isolated ruthenium adatom on the (111) surface of rhodium subjected to 1.5% tensile biaxial strain by GGA-PBEsol (remark: functionals disagree on its spin) → d$_{min}$(adatom–Rh) at the saddle point of the lowest-energy hopping path 2.32 Å, z$_{TS}$ − z$_{top}$(clean) for the lowest-barrier hop 1.76 Å, Bader charge at the saddle point of the lowest-barrier hop 0.19 e, magnitude of the adatom's Hirshfeld magnetic moment (spin only) at the easiest hop's transition state 1.71 μ_B